DFT results

| crystal | system | method | remark | result |
|---|---|---|---|---|
| Co substituting for Si at the coincidence interface of B20 CoSi(001) with Ti(0001) | 1.15 nm² per antisite atom, 6:15 coincidence of surface unit cells, 0° in-plane rotation, strain in Ti of 3.4% and -0.5% | r2SCAN | not checked against measurements; an idealized interface, with no sites tried inside the Ti; the partner has distorted; a lower structure may exist; the host has moments that may be an artifact; the interface was relaxed in a higher electronic state; the conductor would break within itself first | free-surface segregation energy from a substitutional site in bulk CoSi (negative if bound) (antisite atom on the Ti fracture surface) 1.02 eV |
| Si-site Co at the commensurate B20 CoSi(001)/TiN(111) heterointerface, N-terminated on the TiN side | Γ = 1/1.15 nm⁻² (antisite atoms), 6:15 surface-cell registry, azimuthal rotation 0°, TiN strained 1.5% and -2.4% | r2SCAN | not checked against measurements; an idealized interface, with no sites tried inside the TiN; the host has moments that may be an artifact; the interface was relaxed in a higher electronic state | free-surface segregation energy from a substitutional site in bulk CoSi (negative if bound) (antisite atom on the TiN fracture surface) -0.22 eV |
| Si substituting for Co at the coincidence interface of B20 CoSi(001) with Ru(0001) | 0.96 nm² per antisite atom, 5:15 coincidence of surface unit cells, 11.6° in-plane rotation, strain in Ru of 2.5% and -1.4% | r2SCAN | not checked against measurements; an idealized interface, with no sites tried inside the Ru; the host has moments that may be an artifact; the interface was relaxed in a higher electronic state; the conductor would break within itself first | free-surface segregation energy from a substitutional site in bulk CoSi (negative if bound) (antisite atom on the Ru fracture surface) -3.28 eV |
| Co substituting for Si at the coincidence interface of B20 CoSi(001) with two sheets of graphene | a single antisite per 0.77 nm², commensurate at 4:15 surface unit cells, relative rotation 15°, graphene under 0.8% and -3% strain | r2SCAN+rVV10 | not checked against measurements; an idealized interface, with no sites tried inside the graphene; the host has moments that may be an artifact; the interface was relaxed in a higher electronic state | antisite segregation energy to the free CoSi fracture surface relative to a substitutional site in bulk CoSi (negative if bound) -0.40 eV |